Simulation summary

Within transition-state theory on r2SCAN+rVV10, butanethiol adsorbed on methylated a-SiO$_{2}$ representing SiOCH, with surface densities of 2.8 nm⁻² for Si-CH$_{3}$ and 1.4 nm⁻² for OH (1.45 nm² cell) (remark: not checked against measurements; one patch of a glass that a learned potential made; the slab may have a lower form) is found to have a Arrhenius activation energy of molecular desorption (250 °C) of 0.64 eV, a log10 of the prefactor of molecular desorption in s⁻¹ (250 °C) of 16.9, a log10 of the rate constant of molecular desorption in s⁻¹ (150 °C) of 9.3, a log10 of the rate constant of molecular desorption in s⁻¹ (250 °C) of 10.8, a log10 of the rate constant of molecular desorption in s⁻¹ (350 °C) of 11.7 and a log10 of the rate constant of molecular desorption in s⁻¹ (450 °C) of 12.4. Within transition-state theory on HSE06-D3(BJ)//r2SCAN+rVV10, 1,3-dimethylimidazol-2-ylidene adsorbed on amorphous Si3N4 with 4.3 NH2 and 4.3 NH per nm² (1.16 nm² cell) (remark: not checked against measurements; one patch of a glass that a learned potential made; the slab has a lower form) is found to have a Arrhenius activation energy of molecular desorption (250 °C) of 0.90 eV, a log10 of the rate constant of molecular desorption in s⁻¹ (150 °C) of 5.6, a log10 of the rate constant of molecular desorption in s⁻¹ (250 °C) of 7.7, a log10 of the rate constant of molecular desorption in s⁻¹ (350 °C) of 9.0 and a log10 of the rate constant of molecular desorption in s⁻¹ (450 °C) of 10.0. Within transition-state theory on r2SCAN+rVV10, (dimethylamino)trimethylsilane adsorbed on bare Ru(0001) surface (1.01 nm² cell) is found to have a Arrhenius activation energy of molecular desorption (250 °C) of 1.42 eV, a log10 of the prefactor of molecular desorption in s⁻¹ (250 °C) of 18.7, a log10 of the rate constant of molecular desorption in s⁻¹ (150 °C) of 1.7, a log10 of the rate constant of molecular desorption in s⁻¹ (250 °C) of 5.0, a log10 of the rate constant of molecular desorption in s⁻¹ (350 °C) of 7.2 and a log10 of the rate constant of molecular desorption in s⁻¹ (450 °C) of 8.7. Trimethylgallium adsorbed on a full inhibitor layer of (dimethylamino)trimethylsilane (bound by SiMe3(NMe2) + H* → SiC3H9* + C2H7N; 2.7 per nm²) on amorphous Al2O3 with 7.2 OH per nm² (1.11 nm² cell) was studied in transition-state theory on r2SCAN+rVV10 (remark: not checked against measurements; one patch of a glass that a learned potential made; the slab has a lower form; with estimated vibrations), where its Arrhenius activation energy of molecular desorption (250 °C) equals 0.50 eV, its log10 of the prefactor of molecular desorption in s⁻¹ (250 °C) equals 16.1, its log10 of the rate constant of molecular desorption in s⁻¹ (150 °C) equals 10.2, its log10 of the rate constant of molecular desorption in s⁻¹ (250 °C) equals 11.3 and its log10 of the rate constant of molecular desorption in s⁻¹ (350 °C) equals 12.1. Within transition-state theory on optB88-vdW//r2SCAN+rVV10, butylphosphonic acid adsorbed on TiN (100), bare (1.16 nm² cell) (remark: not checked against measurements; the adsorbed molecule has all but reacted) is found to have a Arrhenius activation energy of molecular desorption (250 °C) of 1.47 eV, a log10 of the rate constant of molecular desorption in s⁻¹ (150 °C) of 3.4, a log10 of the rate constant of molecular desorption in s⁻¹ (250 °C) of 6.7, a log10 of the rate constant of molecular desorption in s⁻¹ (350 °C) of 9.0 and a log10 of the rate constant of molecular desorption in s⁻¹ (450 °C) of 10.6. Dimethylbis(methylcyclopentadienyl)hafnium adsorbed on a full inhibitor layer of aniline (bound by aniline + OH* → C6H6N* + H2O; 4.2 per nm²), less one molecule per cell, on amorphous HfO$_{2}$ with 6.7 OH per 100 Å² of surface (1.19 nm² cell) was studied in transition-state theory on rev-vdW-DF2//r2SCAN+rVV10 (remark: not checked against measurements; one patch of a glass that a learned potential made; with estimated vibrations), where its Arrhenius activation energy of molecular desorption (250 °C) equals 0.60 eV, its log10 of the rate constant of molecular desorption in s⁻¹ (150 °C) equals 11.2 and its log10 of the rate constant of molecular desorption in s⁻¹ (250 °C) equals 12.6. MoOF4 adsorbed on bare W(110) surface (1.13 nm² cell) was studied in transition-state theory on rev-vdW-DF2//r2SCAN+rVV10 (remark: this method missed its lab check on desorption; the adsorbed molecule has a nearly broken bond), where its Arrhenius activation energy of molecular desorption (250 °C) equals 3.48 eV, its log10 of the rate constant of molecular desorption in s⁻¹ (150 °C) equals -23.7, its log10 of the rate constant of molecular desorption in s⁻¹ (250 °C) equals -15.8, its log10 of the rate constant of molecular desorption in s⁻¹ (350 °C) equals -10.4 and its log10 of the rate constant of molecular desorption in s⁻¹ (450 °C) equals -6.5. MoCl5 adsorbed on a full inhibitor layer of diethyl disulfide (bound by Et2S2 → 2 C2H5S*; 2.6 per nm²) on bare Mo(110) surface (1.54 nm² cell) was studied in transition-state theory on optB88-vdW//r2SCAN+rVV10 (remark: not checked against measurements; the adsorbed precursor is ionized, so this holds only at about one per cell; with estimated vibrations), where its Arrhenius activation energy of molecular desorption (400 °C) equals 2.11 eV, its log10 of the rate constant of molecular desorption in s⁻¹ (250 °C) equals -3.5, its log10 of the rate constant of molecular desorption in s⁻¹ (400 °C) equals 1.0 and its log10 of the rate constant of molecular desorption in s⁻¹ (550 °C) equals 3.9. MoO2Cl2 adsorbed on a full inhibitor layer of trimethoxy(propyl)silane (bound by Si(nPr)(OMe)3 + H* → SiC5H13O2* + CH4O; 1.6 per nm²), less one molecule per cell, on amorphous Ta$_{2}$O$_{5}$ with 4.7 OH per 100 Å² of surface (1.27 nm² cell) was studied in transition-state theory on optB88-vdW//r2SCAN+rVV10 (remark: not checked against measurements; one patch of a glass that a learned potential made; the slab has a lower form; with estimated vibrations), where its Arrhenius activation energy of molecular desorption (400 °C) equals 1.15 eV, its log10 of the rate constant of molecular desorption in s⁻¹ (250 °C) equals 6.7, its log10 of the rate constant of molecular desorption in s⁻¹ (400 °C) equals 9.2 and its log10 of the rate constant of molecular desorption in s⁻¹ (550 °C) equals 10.7. Tetrakis(tert-butoxo)hafnium adsorbed on amorphous WO3 with 4.1 OH per nm² (a model of tungsten's native oxide) (1.46 nm² cell) was studied in transition-state theory on r2SCAN+rVV10 (remark: not checked against measurements; one patch of a glass that a learned potential made), where its Arrhenius activation energy of molecular desorption (250 °C) equals 1.37 eV, its log10 of the prefactor of molecular desorption in s⁻¹ (250 °C) equals 20.9, its log10 of the rate constant of molecular desorption in s⁻¹ (150 °C) equals 4.5, its log10 of the rate constant of molecular desorption in s⁻¹ (250 °C) equals 7.7, its log10 of the rate constant of molecular desorption in s⁻¹ (350 °C) equals 9.8 and its log10 of the rate constant of molecular desorption in s⁻¹ (450 °C) equals 11.3.